Simulation summary

According to HSE06 on r²SCAN geometries, an O atom (bonded to 1 In, 1 Ga and 1 Zn; 2.53 Å from the defect) at an O vacancy holding one H (charge -1; as H on metal; the missing O was bonded to 1 In, 1 Ga and 1 Zn; nearest metals Ga at 1.7 Å, Zn at 1.7 Å, In at 2.4 Å, Ga at 2.6 Å and In at 2.9 Å) in InGaZnO4 in the amorphous phase (remark: such values missed their lab check; a learned potential made the glass; it may ionize in a larger cell; metals trap two of the electrons, and in HSE06 such forms are almost never as stable as charge +1) has a quadrupole coupling C_Q of ¹⁷O of 4.91 MHz.
At the r2SCAN level, an O atom (bonded to 1 In, 1 Ga and 1 Zn at 1.84 to 2.15 Å) in amorphous In-Ga-Zn oxide (In:Ga:Zn = 3:2:1) (defect-free, quenched sample 7) (remark: such values missed their lab check; a learned potential made the glass) shows a quadrupole coupling C_Q of ¹⁷O of 4.02 MHz and a field-gradient asymmetry η of 0.50.
At the LAK on r²SCAN geometries level, an O atom (bonded to 1 In and 3 Zn; 3.61 Å from the defect) at an O vacancy holding two H (charge 0; as two H on metals; the missing O was bonded to 2 Ga and 1 Zn; nearest metals Ga at 1.7 Å, Zn at 2.6 Å, Ga at 2.6 Å, Ga at 3.1 Å and Ga at 3.1 Å) in amorphous In-Ga-Zn-O (In:Ga:Zn = 1:2:1) (remark: such values missed their lab check; a learned potential made the glass; includes a lasting rearrangement of the glass) shows a quadrupole coupling C_Q of ¹⁷O of -2.12 MHz.
At the HSE06 on r²SCAN geometries level, an O atom (bonded to 3 In and 1 Zn at 2.17 to 2.27 Å) in amorphous In-Ga-Zn-O (In:Ga:Zn = 2:1:3) (quenched structure 4, no defects) (remark: such values missed their lab check; a learned potential made the glass) shows a quadrupole coupling C_Q of ¹⁷O of -2.03 MHz.
At the r2SCAN level, an O atom (neighbours Ga at 1.88 Å (which has 4 O), Ga at 1.90 Å (4 O), Ga at 1.93 Å (4 O); 3.81 Å from the defect) at an O vacancy (charge +2; the missing O was bonded to 3 Ga; nearest metals Ga at 1.7 Å, Ga at 2.1 Å, Ga at 2.2 Å, Ga at 2.5 Å and Ga at 3.3 Å) in amorphous In-Ga oxide (In:Ga = 1:5) (remark: such values missed their lab check; a learned potential made the glass) shows a quadrupole coupling C_Q of ¹⁷O of 4.65 MHz and a field-gradient asymmetry η of 0.32.
At the HSE06 on r²SCAN geometries level, an O atom (bonded to 2 Ga and 1 Zn at 1.80 to 1.98 Å) in amorphous In-Ga-Zn-O (In:Ga:Zn = 1:4:1) (quenched structure 3, no defects) (remark: such values missed their lab check; a learned potential made the glass) shows a quadrupole coupling C_Q of ¹⁷O of -5.04 MHz.
At the r2SCAN level, an O atom (bonded to 1 Ga and 2 Zn; 3.12 Å from the defect) at an O vacancy (charge +2; the missing O was bonded to 1 Ga and 3 Zn; nearest metals Ga at 2.0 Å, Zn at 2.1 Å, Zn at 2.6 Å, Zn at 2.7 Å and Ga at 3.2 Å) in amorphous Ga-Zn oxide (Ga:Zn = 1:5) (remark: such values missed their lab check; a learned potential made the glass; the sign means little, as η is near 1) shows a quadrupole coupling C_Q of ¹⁷O of 2.70 MHz and a field-gradient asymmetry η of 0.94.
According to LAK on r²SCAN geometries, an O atom (bonded to 3 In; 2.80 Å from the defect) at an O vacancy with one H 3.7 Å away (charge -1; as H on metal; the missing O was bonded to 2 In and 2 Zn; the metals nearest to the vacant site are Zn at 1.8 Å, In at 2.0 Å, Zn at 2.3 Å, In at 2.7 Å and In at 3.4 Å) in amorphous In-Ga-Zn-O (In:Ga:Zn = 5:1:6) (remark: such values missed their lab check; a learned potential made the glass; it may ionize in a larger cell; metals trap two of the electrons, and in HSE06 such forms are almost never as stable as charge +1) has a quadrupole coupling C_Q of ¹⁷O of 4.11 MHz.
At the r2SCAN level, an O atom (bonded to 4 Zn; 3.49 Å from the defect) at an O vacancy holding one H (charge -1; as H on metal; the missing O was bonded to 1 Ga and 3 Zn; nearest metals Zn at 1.5 Å, Ga at 1.7 Å, Zn at 2.0 Å, Zn at 2.3 Å and Ga at 3.4 Å) in amorphous In-Ga-Zn-O (In:Ga:Zn = 1:3:6) (remark: such values missed their lab check; a learned potential made the glass; metals trap two of the electrons, and in HSE06 such forms are almost never as stable as charge +1) shows a quadrupole coupling C_Q of ¹⁷O of 1.93 MHz and a field-gradient asymmetry η of 0.16.
At the HSE06 on r²SCAN geometries level, an O atom (bonded to 2 In and 1 Zn; 1.52 Å from the defect) at interstitial H (charge -1; as a hydroxyl; nearest metals Zn at 2.3 Å, Zn at 2.5 Å, In at 2.6 Å, In at 2.6 Å and In at 2.8 Å) in amorphous indium-zinc oxide (1:2 In:Zn) (remark: such values missed their lab check; a learned potential made the glass; it may ionize in a larger cell; metals trap two of the electrons, and in HSE06 such forms are almost never as stable as charge +1; includes a lasting rearrangement of the glass) shows a quadrupole coupling C_Q of ¹⁷O of 3.30 MHz.
According to LAK on r²SCAN geometries, an O atom (bonded to 1 In and 2 Ga; 2.80 Å from the defect) at interstitial H (charge +1; as a hydroxyl; nearest metals Ga at 2.3 Å, In at 2.5 Å, Ga at 2.8 Å, In at 2.9 Å and Zn at 3.0 Å) in amorphous In-Ga-Zn-O (In:Ga:Zn = 5:1:3) (remark: such values missed their lab check; a learned potential made the glass; includes a lasting rearrangement of the glass) has a quadrupole coupling C_Q of ¹⁷O of 4.07 MHz.
According to r2SCAN, an O atom (bonded to 2 In and 1 Ga; 3.78 Å from the defect) at interstitial H (charge -1; as a hydroxyl; nearest metals Ga at 2.5 Å, Ga at 2.6 Å, In at 2.6 Å, Ga at 2.8 Å and In at 2.8 Å) in amorphous indium-gallium oxide (1:2 In:Ga) (remark: such values missed their lab check; a learned potential made the glass; metals trap two of the electrons, and in HSE06 such forms are almost never as stable as charge +1; includes a lasting rearrangement of the glass) has a quadrupole coupling C_Q of ¹⁷O of 6.01 MHz and a field-gradient asymmetry η of 0.34.
At the LAK on r²SCAN geometries level, an O atom (bonded to 3 Ga; 3.94 Å from the defect) at interstitial H (charge -1; as H on metal; nearest metals In at 1.9 Å, In at 2.0 Å, Ga at 2.7 Å, In at 3.1 Å and Zn at 3.2 Å) in amorphous In-Ga-Zn-O (In:Ga:Zn = 2:3:1) (remark: such values missed their lab check; a learned potential made the glass; usually not the lowest form at this charge; includes a lasting rearrangement of the glass) shows a quadrupole coupling C_Q of ¹⁷O of 4.82 MHz.
According to HSE06 on r²SCAN geometries, an O atom (bonded to 3 Ga; 3.93 Å from the defect) at an O vacancy (charge +2; the missing O was bonded to 3 Ga; nearest metals Ga at 2.1 Å, Ga at 2.1 Å, Ga at 2.6 Å, Ga at 2.8 Å and Zn at 2.9 Å) in amorphous gallium-zinc oxide (2:1 Ga:Zn) (remark: such values missed their lab check; a learned potential made the glass) has a quadrupole coupling C_Q of ¹⁷O of 5.49 MHz.
At the HSE06 on r²SCAN geometries level, an O atom (bonded to 1 Ga and 2 Zn; 2.93 Å from the defect) at an O vacancy holding one H (charge +1; as H on metal; the missing O was bonded to 1 Ga and 2 Zn; nearest metals Ga at 1.8 Å, Zn at 1.9 Å, Zn at 2.4 Å, Zn at 3.3 Å and Zn at 3.4 Å) in amorphous gallium-zinc oxide (1:2 Ga:Zn) (remark: such values missed their lab check; a learned potential made the glass; the sign means little, as η is near 1) shows a quadrupole coupling C_Q of ¹⁷O of 3.85 MHz.
According to HSE06 on r²SCAN geometries, an O atom (bonded to 3 Ga; 3.54 Å from the defect) at interstitial H (charge -1; as a hydroxyl; nearest metals Ga at 2.5 Å, Ga at 2.5 Å, Ga at 2.7 Å, Ga at 3.2 Å and Ga at 3.2 Å) in amorphous Ga2O3 (remark: such values missed their lab check; a learned potential made the glass; metals trap two of the electrons) has a quadrupole coupling C_Q of ¹⁷O of 5.77 MHz.